DFT results

RuCo<sub>2</sub>CuRh<sub>2</sub>Al<sub>6</sub> (Pmm2, orthorhombic)
functional: PET-OMat-S (machine-learned potential)
G<sub>Hill</sub>: 84.74 GPa
VRH Young's modulus: 217.9 GPa
VRH Poisson's ratio: 0.286
isotropic aggregate V<sub>P</sub>: 6.366 km/s
polycrystalline transverse sound velocity: 3.485 km/s
Debye temperature from elastic constants: 493.4 K